Nb2VAl (P42/mmc) was studied in r²SCAN, where its cell volume per atom equals 16.6 A^3/atom.
Within HSE, orthorhombic BaYAgTe3 (Cmcm) is found to have a calculated direct gap Eg^dir of 1.68 eV.